Simulation summary

We ran HSE06 hybrid DFT on Cs₂PbClI₄Br (I4mm, tetragonal) and found that its formation energy is -1.1 eV/atom. We ran r2SCAN+rVV10 on ZrMo₂O₈ (zirconium molybdate) (C2/c, monoclinic) (-2.25% uniaxial strain along [001]) and found that its energy relative to the unstrained cell is 3.347 meV/atom and its uniaxial stress, positive in tension is -3.733 GPa.